Computed values

amorphous InGaZnO4 (a-InGaZnO4), Ga atom (bonded to 4 O; 3.41 Å from the defect) at interstitial H (charge -1; as H on metal; nearest metals In at 1.9 Å, Ga at 2.0 Å, Zn at 2.6 Å, Ga at 3.1 Å and Zn at 3.4 Å) by r2SCAN meta-GGA (remark: such values missed their lab check; a learned potential made the glass; usually not the lowest form at this charge; the sign means little, as η is near 1) -> ⁷¹Ga quadrupole coupling constant (C_Q) -15.7 MHz, ηQ 0.90